DFT results

Compound, Symmetry, System, Method, Remark, Result
interstitial H near the interface of amorphous HfO2 on amorphous In3GaZn2O8, -, "3.0 Å into the amorphous In3GaZn2O8 from interface 1, bonded to 1 O at charge +1, bonded to 1 Hf + 1 Zn at charge -1", DFT-r2SCAN, one site in one model; its depth differs with its charge; the same calculation in HSE06 missed its lab check, effective correlation energy U_eff at charge state 0 -3.87 eV
gaseous MoH2F3, -, name: trifluorodihydridomolybdenum, binary-encounter-Bethe (BEB) theory on Hartree-Fock orbitals with an ωB97M-V threshold, not checked against measurements; Hartree-Fock's electronic state may differ from DFT's, 10 eV total electron ionisation (EI) cross-section 0.0118 Å²; 12 eV total electron ionisation (EI) cross-section 0.127 Å²; 15 eV total electron ionisation (EI) cross-section 0.393 Å²; 20 eV total electron ionisation (EI) cross-section 1.30 Å²; 30 eV total electron ionisation (EI) cross-section 3.70 Å²; 50 eV total electron ionisation (EI) cross-section 6.08 Å²
Cl occupying the oxygen site in amorphous 5:1:6 In-Ga-Zn oxide, -, "O site with Ga–O = 1.84 Å and In–O = 2.06, 2.16 Å before defect formation, E_F = E_CBM, chemical potentials from ½Cl2 and ½O2", DFT-r2SCAN, "a learned potential made the glass; not checked against measurements; one site in one model; the ion has left its site, so it's more like an interstitial near a neutral vacancy", "defect formation energy, q = -1 3.10 eV"
the aqueous equilibrium [SbCl(OH)5]⁻ + Cl⁻ + H⁺ ⇌ [SbCl2(OH)4]⁻ + H2O, -, -, r2SCAN-D4/SMD//B3LYP-D4 with 12 explicit outer waters, "not checked against measurements, and ωB97M-V/SMD's mean absolute error on binding constants is 1.8 log units", logarithmic equilibrium constant log K at 25 °C -1.7
WF6 adsorbed on amorphous Si3N4 with 4.3 NH2 and 4.3 NH per nm², -, "coverage 0.86 × 10¹⁴ cm⁻², molecular state", ωB97M-V//r2SCAN+rVV10, "not checked against measurements; partly dissociated, with a bond stretched by over 18%; one small patch, and a learned potential made the glass; the surface is metastable, as it has a lower form", adsorption energy (negative if bound) -1.33 eV
H interstitial in amorphous Ga-Zn-O (Ga:Zn = 5:1), -, "in charge state +1, bonded as H–O(Ga)2 with O–Ga distances 1.91, 1.94 Å, next O 2.37 Å from H", DFT-r2SCAN, a learned potential made the glass; this method's wavenumbers just missed their lab check, O-H stretching mode frequency (harmonic) 3667 cm-1; d_O-H 0.970 Å; net Bader charge of H 0.61 e
the gas-phase abstraction SiH3N(CH3)2 + OH → SiH2N(CH3)2 + H2O, -, -, PW6B95-D3(BJ)//ωB97X-D3(BJ), the same calculation in ωB97M-V missed its lab check on activation energies, 298 K activation enthalpy for the doublet channel measured from the separated-reactant asymptote -15.2 kJ/mol
Ga in place of one Si atom 2.5 Å below the Si-terminated tetragonal WSi2(112) surface, -, -, BEEF-vdW on rescaled rev-vdW-DF2 geometries, the same calculation in rev-vdW-DF2 missed its lab check on pure metals, "substitutional incorporation energy (Ga source: gaseous GaH3 minus 3/2 H2, Si sink: crystalline Si) -0.54 eV; segregation energy E_seg with respect to the same type of site at a depth of 4.4 Å (negative if this site is favoured) 0.08 eV"
ZrO2, Pca21, interstitial B, r2SCAN with HSE06 band edges, a lower state may be missing, "zero-phonon line energy E_ZPL for capture of a hole by the defect with charge -1 3.88 eV; E_rel (h⁺ capture at q = -1) 0.87 eV; ⟨ħω⟩ (h⁺ capture, initial q = -1) 68 meV; S (Huang–Rhys, lower bound) for h⁺ capture at q = -1 12.8; classical barrier for nonradiative hole capture in charge state -1 2.59 eV; luminescence band width at 300 K for capture of a hole by the defect with charge -1 0.62 eV"
AlN, -, "Mn at an interstitial site (Mn_i), +1 charge state, 1 × 10²⁰ defects per cm³, excluding phonon scattering by free carriers", PBEsol (partly with r2SCAN force constants) + T-matrix and Boltzmann transport, the same calculation in r2SCAN missed its lab check on dopants that give free carriers; the defect's scattering is probably a little low, average inverse phonon lifetime due to defects at 2 THz 0.78 ns⁻¹; average inverse phonon lifetime due to defects at 3 THz 4.1 ns⁻¹; average inverse phonon lifetime due to defects at 4 THz 13 ns⁻¹; average inverse phonon lifetime due to defects at 6 THz 57 ns⁻¹; average inverse phonon lifetime due to defects at 8 THz 97 ns⁻¹; average inverse phonon lifetime due to defects at 12 THz 120 ns⁻¹
gas-phase reaction TiCl(NMe2)3 → TiCl(NMe2)2 + NMe2, -, -, CCSD(T)//PBE0-D3(BJ), not checked against measurements, bond dissociation enthalpy at 298 K 352.8 kJ/mol
amorphous phase of In-Ga-Zn-O with 2:1:1 cation stoichiometry, -, "Ga atom (bonded to 4 O at 1.82 to 1.89 Å), melt-quench model no. 4, without defects", HSE06 on r2SCAN geometries, such values missed their lab check; a learned potential made the glass, ⁷¹Ga quadrupole coupling C_Q (eQV_zz/h) 8.9 MHz
clean (110) surface of molybdenum, -, "HfCl4 adsorbed on a full inhibitor layer of acetylacetone (enol) (bound by Hacac → C5H7O2* + ½ H2; 3.3 per nm²), less one molecule per cell,, slab cell with a surface area of 1.54 nm²", rev-vdW-DF2//r2SCAN+rVV10, not checked against measurements, non-dissociative adsorption energy (negative if bound) -1.25 eV
substitutional Cd on the Ga site in freestanding GaSe monolayer, -, -, r2SCAN+rVV10 + SOC, such values missed their lab check, (+/0) thermodynamic transition level above the valence band edge -0.08 eV; (+/0) thermodynamic transition level below the conduction band edge 2.65 eV; charge-state transition energy E(+1/0) on the absolute vacuum scale -6.14 eV; (0/−) thermodynamic transition level above the valence band edge 0.80 eV; (0/−) thermodynamic transition level below the conduction band edge 1.77 eV; charge-state transition energy E(0/-1) on the absolute vacuum scale -5.26 eV
a-SiO2 with a surface OH coverage of 4.1 per nm², -, "reaction [C4H12NSi]* + Mo(CO)6 → [C4H12NSi]Mo(CO)5* + CO at a full inhibitor layer of bis(dimethylamino)dimethylsilane (bound by SiMe2(NMe2)2 + H* → SiC4H12N* + C2H7N; 2.1 per nm²), less one molecule per cell,, slab cell with a surface area of 1.45 nm²", HSE06-D3(BJ)//r2SCAN+rVV10, not checked against measurements; one patch of a glass that a learned potential made; the reference layer relaxed to a lower form; the slab has a lower form, "reaction energy to the adsorbed products, relative to the separated reactants 0.33 eV; ΔE_rxn (separated reactants → separated products) 0.54 eV"
the aqueous equilibrium [Cu(C2H8N2)(H2O)]⁺ + C2H8N2 ⇌ [Cu(C2H8N2)2]⁺ + H2O, -, "ligand, in any protonation state: ethylenediamine", ωB97M-V/C-PCM//B3LYP-D4 with no outer waters, the same calculation in ωB97M-V/SMD missed its lab check, binding constant expressed as log10 K at 25 °C 9.5
Pt2Si, No. 139, "Si randomly substituted for Pt, 6.1 defects per 100 lattice sites, i.e. 9% of the Pt sublattice, static lattice, directionally averaged", LDA + Kubo-Greenwood on PBEsol geometries, "not checked against measurements; over 15% unsure, as the sampled cells differ; spin-orbit coupling, which is left out, would probably raise it; even the perfect host changes shape in PBEsol, so it may not keep this structure; many defects may have changed form on relaxing; a cell changed shape, which a film might not allow", ρ_0 70.3 uOhm cm; ρ_res/c (c = defect concentration) 12 μΩ cm per % of sites
the reaction CH3CHCH2N(CH3)CH3* → CH3CHCHN(CH3)CH3* + H* on Al-terminated θ-CuAl2(001), -, -, harmonic transition-state theory on rev-vdW-DF2, this method missed its lab check on barriers, "log10 of the forward rate coefficient in s⁻¹ at 200 °C 1.2; log10 of the forward rate coefficient in s⁻¹ at 300 °C 3.5; log10 of the forward rate coefficient in s⁻¹ at 400 °C 5.2; log10(k_rev/s⁻¹) at 300 °C, per site at unit coverages 6.3"
MgAl2O4 spinel, Fd-3m, interstitial Cr, DFT-r2SCAN, a lower state may be missing, number of unpaired electrons (q = +4) 2; number of unpaired electrons (q = +3) 3; number of unpaired electrons (q = +2) 4; number of unpaired electrons (q = +1) 5; number of unpaired electrons (q = 0) 4; number of unpaired electrons (q = -1) 3
gas-phase reaction Rh(allyl)3 + NH3 → Rh(allyl)2(NH2) + propene, -, -, ωB97M-V//PBE0-D3(BJ), not checked against measurements, "reaction enthalpy change, ΔH_rxn (298 K) 81.9 kJ/mol; G(products) − G(reactants) at 298 K and 1 bar 71 kJ/mol; G(products) − G(reactants) at 500 K and 1 bar 64 kJ/mol; G(products) − G(reactants) at 700 K and 1 bar 58 kJ/mol"
amorphous In-Ga-Zn oxide (In:Ga:Zn = 1:1:2), -, "O atom (bonded to 1 In, 1 Ga and 2 Zn; 3.54 Å from the defect) at an O vacancy holding one H (charge +1; as H on metal; the missing O was bonded to 2 In and 2 Zn; nearest metals Zn at 1.9 Å, In at 2.1 Å, In at 2.5 Å, Zn at 3.0 Å and Ga at 3.4 Å)", LAK on r2SCAN geometries, "such values missed their lab check; a learned potential made the glass; the sign means little, as η is near 1", nuclear quadrupole coupling constant C_Q of ¹⁷O -3.36 MHz
gaseous TeHF, -, name: fluorohydridotellurium, binary-encounter-Bethe (BEB) theory on Hartree-Fock orbitals with an ωB97M-V threshold, not checked against measurements, Maxwellian EII rate coefficient at kT_e = 2 eV 3e-16 m³/s; Maxwellian EII rate coefficient at kT_e = 3 eV 2e-15 m³/s; Maxwellian EII rate coefficient at kT_e = 5 eV 1.1e-14 m³/s; Maxwellian EII rate coefficient at kT_e = 10 eV 4.7e-14 m³/s
cobalt–mercury neutral-atom pair in isolation, -, "unrestricted formalism, lowest electronic state obtained", scalar-relativistic Hartree-Fock, unlike r2SCAN's, N_α − N_β at R = 1.6 Å 5; N_α − N_β at R = 1.8 Å 5
"ZrO2:(Sc,V) in the polar Pca2₁ phase, on 9.38% and 9.38% of cation sites respectively", -, "cell and ions relaxed to zero stress, single Zr26Sc3V3O64 SQS cell", DFT-PBEsol, not checked against measurements, lattice constant a 5.277 Å; unit-cell edge b 5.014 Å; lattice parameter c 5.058 Å
InP, -, "Ga substitutional on P (Ga_P), spin-polarized, total moment 2 μB at charge state +2 and 3 μB at charge state +1", HSE06 + one-dimensional multiphonon theory, "one charge is never the lowest (negative U); the same atoms are lower as another defect; the spin is unsure; from an extrapolated curve; other routes probably dominate; such values missed their lab check badly, and real capture can be far faster", "direct multiphonon-emission cross section for conduction-band electron capture at 300 K, q = +2 1.3e-16 cm²; direct multiphonon-emission cross section for conduction-band electron capture at 150 K, q = +2 1e-17 cm²; direct multiphonon-emission cross section for conduction-band electron capture at 450 K, q = +2 2.8e-16 cm²; electron capture coefficient C_n at 300 K by direct multiphonon capture, initial charge state +2 5.4e-09 cm³/s; thermal activation energy of σ_n near 300 K, electron capture at q = +2 0.06 eV"
Pt_2 cluster on the clean wurtzite ZnO(10-10) surface, -, not reacted with the substrate, HSE06+D3(BJ)//r2SCAN+rVV10, the same calculation in r2SCAN+rVV10 missed its lab check, energy of the heaped or upright form less the flat-lying form 1.06 eV
reaction Rh(acac)3(g) + 3/2 H2(g) → Rh(s) + 3 CH3CCH(g) + 3 CH2CO(g) + 3 H2O(g), -, acac: acetylacetonate, ωB97M-V with measured sublimation enthalpies, this method missed its lab check, ΔH_298K for the reaction 7.75 eV
EtSH adsorbed on bare monoclinic HfO2(001), -, "coverage 0.95 per nm², reacted: split into C2H5S (on Hf) and H (on O), 1 S-H bond opened", rev-vdW-DF2//r2SCAN+rVV10, "not checked against measurements; the surface is metastable, as it has a lower form; other products may be lower", reactive adsorption energy from the gas (negative if exothermic) -1.67 eV
Ga-substituted wurtzite Al0.75Sc0.25N (8.33% cation-site substitution), -, "cell and ions relaxed to zero stress, single Al32Sc12Ga4N48 SQS cell", DFT-HSE06, this method missed its lab check, computed energy gap (counting any defect levels) 4.84 eV
amorphous In-Ga-Zn oxide (In:Ga:Zn = 1:4:1), -, "Ga atom (bonded to 5 O; 2.56 Å from the defect) at interstitial H (charge -1; as a hydroxyl; nearest metals Ga at 2.6 Å, In at 2.7 Å, In at 2.8 Å, In at 2.9 Å and Zn at 2.9 Å)", DFT-r2SCAN, "not checked against measurements; a learned potential made the glass; metals trap two of the electrons, and in HSE06 such forms are almost never as stable as charge +1; includes a lasting rearrangement of the glass; without the cell's charged background, about 0.2 eV higher per unit of positive charge; with the core hole its sign may differ", initial-state Ga 1s core-level binding energy shift relative to the Ga average in the defect-free film -0.17 eV; initial-state gallium 1s core-electron binding energy minus that of the same atom without the defect 0.07 eV
gas-phase reaction e + W(O)H2 → WH2 + O⁺ + 2e, -, -, ωB97M-V//ωB97X-D3(BJ), not checked against measurements, thermochemical threshold E_th(0 K) 21.33 eV
P substituting for Sc at the Σ3 (112)[1-10] symmetric tilt grain boundary in L12 Al3Sc, -, one solute atom per 1.64 nm², RPBE, not checked against measurements; the solute relaxes over 1 Å off that site, "ΔE_seg for the lowest-energy segregation site, bulk Al3Sc substitutional reference (negative = attractive) -1.70 eV"